| Crystal | Symmetry | Case | Functional | Remark | Result |
|---|---|---|---|---|---|
| monoclinic Cu₃In₂AlO₆ (100) surface | C2/m | film thickness 10.1 Å | r²SCAN+rVV10 | - | electron affinity 4.42 eV |
| GeSc2Se2Te2 | Imm2 | - | DFT (PBEsol) | - | lattice constant a 5.601 Å; lattice constant b 5.693 Å; lattice constant c 11.14 Å |
| Mg2CdZnO4 | Cm | neutral Zn vacancy, 32-atom cell, from the pure elements | DFT (r2SCAN) | - | formation energy 6.27 eV |
| Na4SnS4 | P-421c | (001) surface, 10.5 Å film | DFT (PBE) | - | electron affinity 3.81 eV |
| GeSb2Se4 | R-3m | (10-11) surface, 3.5 Å film | DFT (r2SCAN) | doubtful: it includes the strain energy of another functional's geometry | surface energy 0.28 J/m2 |
| SnGe3SSe3 | R3m | neutral Sn vacancy, 32-atom cell, from the pure elements | SevenNet-l3i5 (machine-learned potential) | - | formation energy 0.42 eV |
| orthorhombic ordered PdGe₀.₅Si₀.₅ (010) surface | Pmc2₁ | film thickness 6.3 Å | DFT (PBE) | - | mean distance to the nearest neighbour 2.441 Å; distance between the film's outermost nuclei 5.111 Å; shortest distance between two atoms 2.364 Å |
| orthorhombic IrPdSi₂ (100) surface | Pmn2₁ | film thickness 5.3 Å | DFT (PBEsol) | - | mean distance to the nearest neighbour 2.353 Å; distance between the film's outermost nuclei 3.403 Å; shortest distance between two atoms 2.316 Å |
| tetragonal HgZn₄As₃ | P4/mmm | neutral arsenic antisite on the mercury site, 32-atom supercell, referenced to the pure elements | r²SCAN+rVV10 | doubtful: it includes the strain energy of another functional's geometry | formation energy 1.46 eV |
| trigonal AuCuSn₂ | P3̄m1 | - | PET-MAD-S 1.6 (machine-learned potential) | - | shear modulus (Hill average) 27.68 GPa; Young's modulus (Hill average) 74.69 GPa; elastic constant C11 111.2 GPa; elastic constant C12 71.55 GPa; elastic constant C13 56.21 GPa; elastic constant C33 154.4 GPa |
| trigonal HfSiC₂ | P3m1 | niobium substituting for hafnium (site 3 of 3), sublattice concentration 1/12 | DFT (PBEsol) | doubtful | substitution energy 0.38 eV |
| monoclinic TaMoSe₄ | Cm | 2D sheet, 2 monolayers | PBE+D3(BJ) | - | cleavage energy 0.64 J/m2 |